DFT results

[r2SCAN meta-GGA] Pb₄SSe₂Te (P3m1, #156): formation energy = -0.49 eV/atom
[DFT (PBE)] Sm₂Ni₃Si₅ (Ibam, #72): volume = 15.5 Å³/atom
[MACE-MPA-0 (machine-learned potential)] Mo₂RuCo (P3m1, #156): elastic constant C11 = 296.0 GPa, elastic constant C12 = 237.7 GPa, elastic constant C13 = 159.6 GPa, elastic constant C33 = 379.1 GPa, elastic constant C44 = 6.57 GPa
[DFT (PBEsol)] Co₂PdNi₃ (P3m1, #156), biaxially strained by -4.5% in the (0001) plane, cell otherwise fixed: density of states within about 0.2 eV of the Fermi level = 1.072 states/eV per atom, spin polarisation near the Fermi level = -69.51 %, largest spin moment on one atom = 1.664 μB, energy relative to the unstrained cell = 91.94 meV/atom, mean in-plane stress, positive in tension = -33.12 GPa
[SevenNet-0 (machine-learned potential)] BaAlBO₃F₂ (P6̄2c, #190): elastic constant C44 = 31.59 GPa
[DFT (PBEsol)] Li₂TaNbO₆ (R3, #146), at 4.5 GPa: hole mass (harmonic mean over directions) = 2.224 m_e
[DFT (PBEsol)] ScIn₂AlO₆ (R3, #146), +1% strain applied along the [0001] axis: mean transverse strain = -0.227 %
[SevenNet-0+D3(BJ) (machine-learned potential)] MnCl₂ (P4₂/nmc, #137) (remark: not the ground state; doubtful: it relaxed to a cell whose proportions differ from the given one's by over 8%): bulk modulus = 20 GPa; vs observed: MnCl2 (R-3m): bulk modulus = 17.8 GPa
[DFT (PBE)] NiFe (Pm3̄m, #221): density of states within about 0.2 eV of the Fermi level = 1.613 states/eV per atom, mean Fermi velocity = 2.660 10⁵ m/s, spin polarisation near the Fermi level = -79.65 %, largest spin moment on one atom = 2.838 μB; vs observed: Fe0.5Ni0.5 (alloy, Fm-3m): ordered moment = 2.54 μB (single crystal, for Fe, 300 K, disordered, neutron scattering)
[DFT (PBEsol)] pyrite-type NiS2 (Pa-3): density of states within about 0.4 eV of the Fermi level = 0.698 states/eV per atom
[BLYP] TlGaSSe, two-dimensional (2D) nanosheet: theoretical band gap = 0.40 eV
[DFT (PBEsol)] WZ AlAs, keeping the GaAs lattice: mean electron effective mass = 0.30 m_e; vs observed: unstrained AlAs (F-43m): electron mass = 0.35 m_e (density-of-states, approximate)